Calculated properties

When one additional F atom incorporated in an amorphous W₄N matrix (in one cell, at the highest saddle of the easiest endless path, with nearby atoms W 2.05, W 2.07, W 2.50 Å away, without zero-point energy) is calculated with RPBE on rescaled r2SCAN geometries (remark: not checked against measurements; a most stable site has a host atom moved to another place, and a lower one may have been missed; an unconverged hop may be higher; for H in metallic glasses such barriers are mostly above the measured ones; a learned potential made the glass), the activation energy for diffusion is 2.52 eV.

We ran PBEsol on rescaled r2SCAN geometries on an extra O atom in amorphous Ta50N32O18 (in one cell, at the highest saddle of the easiest endless path, with nearby atoms Ta 1.93, Ta 1.97, Ta 2.30, Ta 2.41 Å away, without zero-point energy) (remark: not checked against measurements; the glass itself settled at a site, which makes this unsure; a most stable site has a host atom moved to another place, and a lower one may have been missed; the chain of hops may not join up in DFT; exchange with the host's own atoms wasn't searched, and may be easier; for H in metallic glasses such barriers are mostly above the measured ones; a learned potential made the glass) and found that its activation energy for diffusion is 1.99 eV.

When an extra Cl atom in amorphous Ru80P20 (in one cell, at the highest saddle of the easiest endless path, with nearby atoms Ru 2.25, Ru 2.27, Ru 2.29, Ru 2.37 Å away, without zero-point energy) is calculated with PBEsol on rescaled r2SCAN geometries (remark: not checked against measurements; a site's energy may be too low, if the glass itself settled; a most stable site has a host atom moved to another place, and a lower one may have been missed; for H in metallic glasses such barriers are mostly above the measured ones; a learned potential made the glass), the activation energy for diffusion is 2.14 eV.

When one additional O atom incorporated in an amorphous Zr₄₁Si₁₁N₄₈ matrix (in one cell, at the highest saddle of the easiest endless path, with nearby atoms Zr 2.04, Zr 2.06, Si 2.36 Å away, without zero-point energy) is calculated with RPBE on rescaled r2SCAN geometries (remark: not checked against measurements; a most stable site has a host atom moved to another place, and a lower one may have been missed; for H in metallic glasses such barriers are mostly above the measured ones; a learned potential made the glass), the activation energy for diffusion is 2.10 eV.

When one additional Cl atom incorporated in an amorphous Ir₄₅Ta₅₅ matrix (in one cell, at the highest saddle of the easiest endless path, with nearby atoms Ta 2.33, Ta 2.36, Ta 2.38, Ta 2.46, Ir 2.51 Å away, without zero-point energy) is calculated with RPBE on rescaled r2SCAN geometries (remark: not checked against measurements; the glass itself settled at a site, which makes this unsure; a most stable site has a host atom moved to another place, and a lower one may have been missed; an unconverged hop may be higher; for H in metallic glasses such barriers are mostly above the measured ones; a learned potential made the glass), the activation energy for diffusion is 3.12 eV.

When one additional Cl atom incorporated in an amorphous Al₆₀Ti₄₀ matrix (mean over cells, without zero-point energy) is calculated with RPBE on rescaled r2SCAN geometries (remark: not checked against measurements; a site's energy may be too low, if the glass itself settled; a most stable site has a host atom moved to another place, and a lower one may have been missed; the glass itself settled at a site, which makes this unsure; the chain of hops may not join up in DFT; for H in metallic glasses such barriers are mostly above the measured ones; a learned potential made the glass), the activation energy for diffusion is 1.88 eV.

We ran RPBE on rescaled r2SCAN geometries on one additional O atom incorporated in an amorphous Ti₄₇N₃₃O₂₀ matrix (mean over cells, without zero-point energy) (remark: not checked against measurements; the glass itself settled at a site, which makes this unsure; a cell of the glass isn't fully settled; the settled glass's own saddles weren't calculated, which makes the barrier unsure; a most stable site has a host atom moved to another place, and a lower one may have been missed; one hop may have a higher saddle; an unconverged hop may be higher; exchange with the host's own atoms wasn't searched, and may be easier; for H in metallic glasses such barriers are mostly above the measured ones; a learned potential made the glass) and found that its activation energy for diffusion is 2.67 eV.

When one additional C atom incorporated in an amorphous WN matrix (in one cell, at the highest saddle of the easiest endless path, with nearby atoms N 1.37, W 2.01, W 2.02, W 2.32 Å away, without zero-point energy) is calculated with PBEsol on rescaled r2SCAN geometries (remark: not checked against measurements; a most stable site has a host atom moved to another place, and a lower one may have been missed; a lower path may have been missed; for H in metallic glasses such barriers are mostly above the measured ones; a learned potential made the glass), the activation energy for diffusion is 3.27 eV.

When one additional Cl atom incorporated in an amorphous Ta₅₀Si₂₀N₃₀ matrix (in one cell, at the highest saddle of the easiest endless path, with nearby atoms Ta 2.50, Si 2.54, Ta 2.54, N 2.56, Si 2.60, Ta 2.62, N 2.65 Å away, without zero-point energy) is calculated with RPBE on rescaled r2SCAN geometries (remark: not checked against measurements; a site's energy may be too low, if the glass itself settled; a most stable site has a host atom moved to another place, and a lower one may have been missed; the chain of hops may not join up in DFT; for H in metallic glasses such barriers are mostly above the measured ones; a learned potential made the glass), the activation energy for diffusion is 2.49 eV.